Within RPBE, zinc diffusion in bulk face-centered cubic rhodium (remark: the same calculation in r2SCAN missed its lab check) is found to have an activation energy including any defect formation of 3.24 eV.